With HSE06@PBE, we obtain for the (100) surface of HfZrO4 in I-4m2 (8.0 Å film) a valence band maximum below the vacuum level of 7.97 eV.
Calculations on the (100) surface of Co2Pd in Immm (3.9 Å film) with DFT-PBEsol yield a γ_surf of 2.36 J/m^2.
With PBE+U, we obtain for the (110) surface of Mn2V2O7 in C2/m (10.0 Å film) (remark: doubtful: it includes the strain energy of another functional's geometry) a γ_surf of 0.43 J/m^2.
Calculations on a neutral vacant Al site in tetragonal LaAlO3 in I4/mcm, tetragonal (relative to the pure elements, supercell of 40 atoms) with DFT-PBE yield a formation enthalpy of 11.71 eV.
With DFT-r2SCAN, we obtain for orthorhombic Ru3Pt in Imm2, orthorhombic an atomic volume of 13.9 Å³/atom.
With DFT-r2SCAN, we obtain for a sheet of MgCdCl4 in C2/m (2 layers) a CBM depth below vacuum of 3.48 eV.
With DFT-PBE, we obtain for a neutral O vacancy in Ba2OTe in C2/m (under +0.75% of biaxial strain in the (11-20) plane (on the ordered crystal's own axes), 36-atom cell) (remark: doubtful: the moment doesn't fit the electron count, so bands are partly filled on this k-mesh) a total spin magnetic moment of the cell of 0.751 Bohr magnetons and a largest local spin magnetic moment μ_spin of 0.013 Bohr magnetons.
With PET-OMAD-S (machine-learned potential), we obtain for As-site Pb (8-fold site) in tetragonal Hf2SiAs3 in P-4m2, tetragonal (substitution level 1/12) a substitution energy E_sub of 2.37 eV.
Calculations on the (0 0 1) fcc Ni surface (21.1 Å slab) with DFT-r2SCAN yield a spin polarisation of the electronic states near the Fermi level of -77.24 % and a largest local spin magnetic moment μ_spin of 0.870 Bohr magnetons.
Calculations on B-site Zn (next to 4 As) in trigonal InB2PAs2 in P3m1, trigonal (substitution level 1/8) with DFT (LDA) (remark: doubtful: it includes the strain energy of another functional's geometry) yield a substitution energy E_sub of -0.45 eV.
Measurements on GaS (P63/mmc) find an ionisation energy of 6.5 eV. With DFT (LDA), we obtain for a two-dimensional crystal of 2H-GaS (2-layer) a valence band maximum below the vacuum level of 5.94 eV.
Calculations on a two-dimensional crystal of rhombohedral ScSbSeTe2 in R3m, rhombohedral (thickness 1 layer) with HSE03 yield a calculated lowest direct bandgap of 1.493 eV.